Formula	System	Functional	Remark	⁶⁷Zn NQCC (C_Q) [MHz]	EFG asymmetry parameter η
amorphous In-Ga-Zn-O (In:Ga:Zn = 1:1:4)	Zn atom (bonded to 4 O; 3.54 Å from the defect) at an O vacancy (charge +2; the missing O was bonded to 2 In, 1 Ga and 1 Zn; nearest metals In at 1.9 Å, Zn at 2.0 Å, Ga at 2.4 Å, In at 2.6 Å and Zn at 3.2 Å)	DFT-r2SCAN	such values missed their lab check; a learned potential made the glass	-21.3	0.51